Calculated properties

Compound & Space group & Case & Theory & ⟨d(Al–O)⟩ over 3 O neighbors of the defect Al [Å] \\
\hline
alpha-quartz SiO2 & P3221 & Al on Si's site next to As on Si's site, charge 0, C1 symmetry & RPBE at r²SCAN's lattice & 1.730 \\